GaIrLa2 [No. 11] | r²SCAN+rVV10 | density 8.68 g/cm3 | formation energy with respect to competing phases 44 meV atom⁻¹ | cohesive energy (E_coh) 5.49 eV per atom | D(E_F) 0.81 per eV per atom
Cd31MnO16Te16 [No. 5] | r2SCAN | density 6.40 g/cm3 | formation energy with respect to competing phases 137 meV atom⁻¹ | cohesive energy (E_coh) 2.65 eV per atom
Al2Mg5 [No. 72] | r2SCAN | density 1.96 g/cm3 | formation energy with respect to competing phases 33 meV atom⁻¹ | cohesive energy (E_coh) 2.23 eV per atom | D(E_F) 0.37 per eV per atom
Al2O6Te [No. 136] | r²SCAN+U+rVV10 | density 5.36 g/cm3 | formation energy with respect to competing phases -130 meV atom⁻¹
OsSbTe [No. 14] | r2SCAN | density 10.76 g/cm3 | formation energy with respect to competing phases -6 meV atom⁻¹ | cohesive energy (E_coh) 4.45 eV per atom; vs measured: density = 10.96 g/cm³ (arsenopyrite type, 298 K, X-ray density)
CoRu3Sc4 [No. 139] | r2SCAN | density 6.95 g/cm3 | formation energy with respect to competing phases 8 meV atom⁻¹ | cohesive energy (E_coh) 5.47 eV per atom | D(E_F) 0.65 per eV per atom
SrMgIn3 [I-4m2] | r²SCAN+rVV10 | density 5.51 g/cm3 | formation energy with respect to competing phases -12 meV atom⁻¹ | cohesive energy (E_coh) 2.78 eV per atom | D(E_F) 0.23 per eV per atom
AsInS4 [No. 82] | r2SCAN | density 3.33 g/cm3 | formation energy with respect to competing phases 76 meV atom⁻¹ | cohesive energy (E_coh) 3.14 eV per atom
CdHg2Se3 [No. 9] | r²SCAN+rVV10 | density 7.21 g/cm3 | formation energy with respect to competing phases 20 meV atom⁻¹ | cohesive energy (E_coh) 2.19 eV per atom
As32Cd7Ge8HfIn16 [No. 121] | r²SCAN+rVV10 | density 5.63 g/cm3 | formation energy with respect to competing phases 52 meV atom⁻¹ | cohesive energy (E_coh) 3.18 eV per atom | D(E_F) 0.12 per eV per atom
BiSb7Te12 [No. 12] | r2SCAN | density 6.24 g/cm3 | formation energy with respect to competing phases -4 meV atom⁻¹ | cohesive energy (E_coh) 2.52 eV per atom
Ag3P7Sn [No. 11] | r2SCAN | density 4.95 g/cm3 | formation energy with respect to competing phases -17 meV atom⁻¹ | cohesive energy (E_coh) 3.32 eV per atom
Ga4LiY [No. 187] | r2SCAN | density 5.63 g/cm3 | formation energy with respect to competing phases -37 meV atom⁻¹ | cohesive energy (E_coh) 3.41 eV per atom | D(E_F) 0.07 per eV per atom
O14Tl3V5 [No. 157] | r2SCAN | density 5.36 g/cm3 | formation energy with respect to competing phases -12 meV atom⁻¹ | cohesive energy (E_coh) 5.40 eV per atom
FeCo2Sn3 [Cmmm] | r2SCAN | density 8.39 g/cm3 | formation energy with respect to competing phases 131 meV atom⁻¹ | cohesive energy (E_coh) 3.93 eV per atom | D(E_F) 0.39 per eV per atom
wurtzite magnesium telluride | r²SCAN+rVV10 | density 3.77 g/cm3 | formation energy with respect to competing phases -493 meV atom⁻¹ | cohesive energy (E_coh) 3.19 eV per atom; vs measured: density = 3.86 g/cm³ (wurtzite, calculated (X-ray) density); MgTe (phase not stated): cohesive energy = 571 kJ/mol (heats of formation)